First-principles data

Compound, Symmetry, Case, Method, Remark, Result
RbTl2Bi, Fm-3m, -, r²SCAN+rVV10, -, theoretical density 8.72 g/cm3; decomposition energy ΔEd (compound minus competing phases) 46 meV per atom; cohesive energy Ec 2.25 eV atom⁻¹
beta-Nb2N, P-31m, (10-10) surface, r2SCAN meta-GGA, -, surface formation energy 2.85 J/m^2
Cd4TeSeS2, I-4, -, r²SCAN+rVV10, -, heat of formation -0.69 eV atom⁻¹
α-AlF3, R-3c, -, "diffusion Monte Carlo on cohesion (with LDA's fixed nodes, against r²SCAN)", -, ΔE_coh (DMC − DFT) 0.02 eV atom⁻¹
RaSrNI, R-3m, -, r²SCAN+rVV10, -, volume 30.0 A^3/atom
cubic perovskite KPaO3, -, -, r2SCAN meta-GGA, -, shear modulus μ 68 GPa; tensile modulus 176 GPa
PrFeCo4, P-6m2, -, r2SCAN meta-GGA, 4f moments left out, site magnetic moment (max.) 2.91 μ_B; magnetic polarization J 1.20 T; abs(P(EF)) 53.5 %; FM stabilisation energy against the most favourable competing order 73 meV per magnetic atom
Magnéli phase V4O7, -, -, r²SCAN+U, -, theoretical density 4.69 g/cm3; decomposition energy ΔEd (compound minus competing phases) -1 meV per atom
Bi2TiO5, Cmc21, -, "PET-MAD corrected by r²SCAN, by heating in classical dynamics", -, "Ts (first symmetry-changing transition of the MD-averaged structure, DFT-corrected ML potential) 1088 K"
Al2SiTe, I-42d, -, derived from diffusion Monte Carlo on cohesion (with LDA's fixed nodes) and from the RPA on formation and cohesion (on r²SCAN's orbitals), -, cohesive energy missed by the RPA 0.19 eV atom⁻¹
Ti3W, P21/m, -, r2SCAN meta-GGA, -, magnetization M 0.00 μB per atom
Pb6S5, C2/m, -, r²SCAN+rVV10, -, theoretical density 7.76 g/cm3; decomposition energy ΔEd (compound minus competing phases) 100 meV per atom; cohesive energy Ec 3.58 eV atom⁻¹; electronic DOS g(EF) 0.05 per eV per atom
GaV3O9, C2/c, -, derived from G0W0 from HSE06, -, band gap increase from HSE06 to G0W0 0.95 eV
TaGe, Pnma, -, r2SCAN meta-GGA, -, volume 16.6 A^3/atom
pyrophanite (MnTiO3), R-3, (01-12) facet, r²SCAN+U, -, surface formation energy 1.18 J/m^2
LiGaSi, F-43m, (311) facet, r2SCAN meta-GGA, may be polar, surface formation energy 1.03 J/m^2